First-principles data

| compound | symmetry | case | theory | remark | result |
|---|---|---|---|---|---|
| Bi2 Ge1 Te4 | R-3m | positive charge carriers (holes) | HSE06+SOC | - | (PF/τ)_max (300 K, abs(S) ≥ 100 μV/K) 16 ×10¹⁰ W/(m K² s) |
| Bi1 F1 O3 S1 | P2<sub>1</sub>/m | positive charge carriers (holes) | HSE06+SOC | - | maximum PF/τ at room temperature 13 ×10¹⁰ W/(m K² s); maximum PF/τ at 600 K 26 ×10¹⁰ W/(m K² s); maximum PF/τ at 900 K 33 ×10¹⁰ W/(m K² s) |
| ordered Ba<sub>0.5</sub>Sr<sub>0.5</sub>F<sub>2</sub> | I4<sub>1</sub>/amd | negative charge carriers (e⁻) | r²SCAN+SOC | - | maximum PF/τ at room temperature 3.0 ×10¹⁰ W/(m K² s); maximum PF/τ at 600 K 8.4 ×10¹⁰ W/(m K² s); maximum PF/τ at 900 K 15 ×10¹⁰ W/(m K² s) |
| As2 Cu1 Sb1 | I-42d | negative charge carriers (e⁻) | HSE06+SOC | - | (PF/τ)_max (600 K, abs(S) ≥ 100 μV/K) 41 ×10¹⁰ W/(m K² s) |
| wurtzite beryllia | P6<sub>3</sub>mc | positive charge carriers (holes) | r²SCAN+SOC | - | maximum PF/τ at room temperature 17 ×10¹⁰ W/(m K² s); maximum PF/τ at 600 K 45 ×10¹⁰ W/(m K² s); maximum PF/τ at 900 K 71 ×10¹⁰ W/(m K² s) |
| silver bismuth oxide (Ag<sub>2</sub>BiO<sub>3</sub>) | Pnn2 | negative charge carriers (e⁻) | HSE06+SOC | - | maximum PF/τ at room temperature 8.8 ×10¹⁰ W/(m K² s); maximum PF/τ at 600 K 13 ×10¹⁰ W/(m K² s); maximum PF/τ at 900 K 14 ×10¹⁰ W/(m K² s) |
| lithium yttrium selenide (LiYSe<sub>2</sub>) | R-3m | positive charge carriers (holes) | HSE06+SOC | - | maximum PF/τ at room temperature 6.7 ×10¹⁰ W/(m K² s); maximum PF/τ at 600 K 20 ×10¹⁰ W/(m K² s); maximum PF/τ at 900 K 35 ×10¹⁰ W/(m K² s) |
| F8 La1 Sb1 | P2<sub>1</sub>/m | negative charge carriers (e⁻) | r²SCAN+SOC | - | maximum PF/τ at room temperature 4.0 ×10¹⁰ W/(m K² s); maximum PF/τ at 600 K 10 ×10¹⁰ W/(m K² s); maximum PF/τ at 900 K 15 ×10¹⁰ W/(m K² s) |
| Sr4Ta2O9 | P63/m | electrons | r²SCAN+SOC | - | maximum PF/τ at room temperature 3.1 ×10¹⁰ W/(m K² s); maximum PF/τ at 600 K 6.1 ×10¹⁰ W/(m K² s); maximum PF/τ at 900 K 7.1 ×10¹⁰ W/(m K² s) |
| Ga1 Mg2 N4 P1 | Pmn2<sub>1</sub> | negative charge carriers (e⁻) | r²SCAN+SOC | - | maximum PF/τ at room temperature 2.5 ×10¹⁰ W/(m K² s); maximum PF/τ at 600 K 6.8 ×10¹⁰ W/(m K² s); maximum PF/τ at 900 K 12 ×10¹⁰ W/(m K² s) |
| Ba1 Cu2 P2 S6 | P-1 | positive charge carriers (holes) | r²SCAN+SOC | - | maximum PF/τ at room temperature 13 ×10¹⁰ W/(m K² s); maximum PF/τ at 600 K 17 ×10¹⁰ W/(m K² s); maximum PF/τ at 900 K 18 ×10¹⁰ W/(m K² s) |
| orthorhombic Ca2Si | Pnma | holes | HSE06+SOC | - | maximum PF/τ at room temperature 5.0 ×10¹⁰ W/(m K² s); maximum PF/τ at 600 K 11 ×10¹⁰ W/(m K² s); maximum PF/τ at 900 K 17 ×10¹⁰ W/(m K² s) |
| cesium platinum selenide (CsPt<sub>2</sub>Se<sub>3</sub>) | R-3m | positive charge carriers (holes) | HSE06+SOC | - | maximum PF/τ at room temperature 13 ×10¹⁰ W/(m K² s); maximum PF/τ at 600 K 26 ×10¹⁰ W/(m K² s); maximum PF/τ at 900 K 37 ×10¹⁰ W/(m K² s) |
| gallium aluminum antimonide (Ga<sub>2</sub>AlSb<sub>3</sub>) | I-4m2 | negative charge carriers (e⁻) | HSE06+SOC | - | (PF/τ)_max (900 K, abs(S) ≥ 100 μV/K) 84 ×10¹⁰ W/(m K² s) |
| Al1 Sb1 Te1 Zn1 | R3m | negative charge carriers (e⁻) | HSE06+SOC | - | (PF/τ)_max (300 K, abs(S) ≥ 100 μV/K) 19 ×10¹⁰ W/(m K² s) |
| strontium zirconium tungsten oxide (SrZrWO<sub>6</sub>) | P-31c | positive charge carriers (holes) | r²SCAN+SOC | - | maximum PF/τ at room temperature 14 ×10¹⁰ W/(m K² s); maximum PF/τ at 600 K 17 ×10¹⁰ W/(m K² s); maximum PF/τ at 900 K 17 ×10¹⁰ W/(m K² s) |
| diamond-cubic germanium | - | positive charge carriers (holes) | HSE06+SOC | - | (PF/τ)_max (300 K, abs(S) ≥ 100 μV/K) 6.9 ×10¹⁰ W/(m K² s); (PF/τ)_max (600 K, abs(S) ≥ 100 μV/K) 24 ×10¹⁰ W/(m K² s); (PF/τ)_max (900 K, abs(S) ≥ 100 μV/K) 53 ×10¹⁰ W/(m K² s) |
| zinc indium tin arsenide (ZnIn<sub>2</sub>SnAs<sub>4</sub>) | I-42m | negative charge carriers (e⁻) | r²SCAN+SOC | The undoped crystal's own electrons and holes change the coefficient by 10 μV/K or more up to 10¹⁸ per cm³ at 600 K and up to 10¹⁸ at 900 K, and the second set's often at heavier doping and lower temperature too. Those values hang on the gap, and on giving electrons and holes the same relaxation time. r2SCAN usually makes a gap too narrow. HSE06 gives these bands a gap of 0.49 eV | maximum PF/τ at room temperature 0.45 ×10¹⁰ W/(m K² s); maximum PF/τ at 600 K 1.7 ×10¹⁰ W/(m K² s); maximum PF/τ at 900 K 4.9 ×10¹⁰ W/(m K² s) |
| Ca2NF | Fd-3m | holes | HSE06+SOC | The holes are so heavy that they may hop rather than move in bands, which the calculation assumes | maximum PF/τ at room temperature 32 ×10¹⁰ W/(m K² s); maximum PF/τ at 600 K 34 ×10¹⁰ W/(m K² s); maximum PF/τ at 900 K 34 ×10¹⁰ W/(m K² s) |
| Sn3F8 | P21/c | holes | r²SCAN+SOC | - | maximum PF/τ at room temperature 9.8 ×10¹⁰ W/(m K² s); maximum PF/τ at 600 K 15 ×10¹⁰ W/(m K² s); maximum PF/τ at 900 K 18 ×10¹⁰ W/(m K² s) |
| disodium calcium diphosphate (Na<sub>2</sub>CaP<sub>2</sub>O<sub>7</sub>) | P-1 | positive charge carriers (holes) | r²SCAN+SOC | The holes are so heavy that they may hop rather than move in bands, which the calculation assumes | maximum PF/τ at room temperature 6.7 ×10¹⁰ W/(m K² s); maximum PF/τ at 600 K 6.2 ×10¹⁰ W/(m K² s); maximum PF/τ at 900 K 5.8 ×10¹⁰ W/(m K² s) |
| calcium tantalum oxide (Ca<sub>5</sub>Ta<sub>4</sub>O<sub>15</sub>) | P-3m1 | positive charge carriers (holes) | r²SCAN+SOC | - | maximum PF/τ at room temperature 4.9 ×10¹⁰ W/(m K² s); maximum PF/τ at 600 K 18 ×10¹⁰ W/(m K² s); maximum PF/τ at 900 K 27 ×10¹⁰ W/(m K² s) |
| Y4AgBiS8 | R3m | holes | r²SCAN+SOC | - | maximum PF/τ at room temperature 9.9 ×10¹⁰ W/(m K² s); maximum PF/τ at 600 K 19 ×10¹⁰ W/(m K² s); maximum PF/τ at 900 K 23 ×10¹⁰ W/(m K² s) |
| Ag2 Ge1 Te4 Zn1 | I-4 | negative charge carriers (e⁻) | HSE06+SOC | - | maximum PF/τ at room temperature 5.4 ×10¹⁰ W/(m K² s); maximum PF/τ at 600 K 15 ×10¹⁰ W/(m K² s); maximum PF/τ at 900 K 24 ×10¹⁰ W/(m K² s) |
| alpha-aluminum oxide hydroxide | - | negative charge carriers (e⁻) | HSE06+SOC | - | maximum PF/τ at room temperature 2.6 ×10¹⁰ W/(m K² s); maximum PF/τ at 600 K 7.3 ×10¹⁰ W/(m K² s); maximum PF/τ at 900 K 13 ×10¹⁰ W/(m K² s) |
| bromine mononitrate (NO<sub>3</sub>Br) | P2<sub>1</sub>2<sub>1</sub>2<sub>1</sub> | negative charge carriers (e⁻) | r²SCAN+SOC | - | maximum PF/τ at room temperature 36 ×10¹⁰ W/(m K² s); maximum PF/τ at 600 K 95 ×10¹⁰ W/(m K² s); maximum PF/τ at 900 K 130 ×10¹⁰ W/(m K² s) |
| calcium magnesium antimonide (CaMg<sub>2</sub>Sb<sub>2</sub>) | P-3m1 | positive charge carriers (holes) | r²SCAN+SOC | The undoped crystal's own electrons and holes change the coefficient by 10 μV/K or more up to 10¹⁸ per cm³ at 900 K, and the second set's often at heavier doping and lower temperature too. Those values hang on the gap, and on giving electrons and holes the same relaxation time. r2SCAN usually makes a gap too narrow. HSE06 gives these bands a gap of 1.14 eV | maximum PF/τ at room temperature 3.6 ×10¹⁰ W/(m K² s); maximum PF/τ at 600 K 12 ×10¹⁰ W/(m K² s); maximum PF/τ at 900 K 22 ×10¹⁰ W/(m K² s) |
| KMgP3O9 | P-6c2 | electrons | HSE06+SOC | - | maximum PF/τ at room temperature 3.0 ×10¹⁰ W/(m K² s); maximum PF/τ at 600 K 8.4 ×10¹⁰ W/(m K² s); maximum PF/τ at 900 K 16 ×10¹⁰ W/(m K² s) |
| ordered In<sub>0.25</sub>Ga<sub>0.75</sub>N | Cm | positive charge carriers (holes) | r²SCAN+SOC | - | maximum PF/τ at room temperature 11 ×10¹⁰ W/(m K² s); maximum PF/τ at 600 K 34 ×10¹⁰ W/(m K² s); maximum PF/τ at 900 K 57 ×10¹⁰ W/(m K² s) |
| high-pressure orthorhombic iron tetraphosphide | - | negative charge carriers (e⁻) | r²SCAN+SOC | The undoped crystal's own electrons and holes change the coefficient by 10 μV/K or more up to 10¹⁸ per cm³ at 900 K, and the second set's often at heavier doping and lower temperature too. Those values hang on the gap, and on giving electrons and holes the same relaxation time. r2SCAN usually makes a gap too narrow. HSE06 gives these bands a gap of 1.81 eV | (PF/τ)_max (300 K, abs(S) ≥ 100 μV/K) 24 ×10¹⁰ W/(m K² s) |
| potassium sodium sulfide (KNaS) | Pnma | negative charge carriers (e⁻) | HSE06+SOC | - | maximum PF/τ at room temperature 2.3 ×10¹⁰ W/(m K² s); maximum PF/τ at 600 K 6.2 ×10¹⁰ W/(m K² s); maximum PF/τ at 900 K 11 ×10¹⁰ W/(m K² s) |
| I-Cu2WS4 | I-42m | holes | r²SCAN+SOC | - | maximum PF/τ at room temperature 17 ×10¹⁰ W/(m K² s); maximum PF/τ at 600 K 37 ×10¹⁰ W/(m K² s); maximum PF/τ at 900 K 51 ×10¹⁰ W/(m K² s) |